First-principles data

cesium bismuth nitride CsBiN [C2/m, No. 12], -1% biaxial strain in the (010) plane / DFT (PBEsol) / volume 36 Å³/atom
lanthanum rhodium germanide LaRhGe3 [I4mm, No. 107] / PET-OMAD-S (machine-learned potential) / volume 19 Å³/atom
hafnium nickel antimonide HfNi6Sb [P4/mmm, No. 123] / DFT (PBEsol) / volume 12 Å³/atom
Ag5 As1 Ba2 S1 Se5 [Cm, No. 8] / BEEF-vdW / volume 26 Å³/atom
francium lead fluoride FrPb2F5 [I4/mmm, No. 139] / r2SCAN meta-GGA / volume 20 Å³/atom
Sc2Al3 intermetallic [P4/m, No. 83] / HSE06 hybrid DFT / volume 19 Å³/atom
Mg2Y2AgAu3 intermetallic [I4mm, No. 107] / r²SCAN+SOC / volume 20 Å³/atom
platinum iridium silicide PtIrSi [F-43m, No. 216] / DFT-LDA / volume 15 Å³/atom
Sn7S5Se2 [R-3m] / DFT (PBEsol) / volume 24 Å³/atom
Ta2Mn [P21/m] / DFT-LDA / volume 15 Å³/atom
Ag2 Ca2 F2 Se1 Te1 [P4mm, No. 99] / r2SCAN meta-GGA / volume 20 Å³/atom
NbRhGe [F-43m] / r2SCAN meta-GGA / volume 17 Å³/atom
Sc2RuMg intermetallic [P4/mmm, No. 123], at 1.5 GPa / MS-B86bl / volume 20 Å³/atom
TiNbSi2As2 [P4mm] / r2SCAN meta-GGA / volume 16 Å³/atom
AuCu2SbS4 [I-42m], -2% uniaxial strain along [001] / PET-MAD-S 1.6 (machine-learned potential) / volume 21 Å³/atom
Ba1 F1 Mg1 P1 [P4/nmm, No. 129] / rev-vdW-DF2 / volume 23 Å³/atom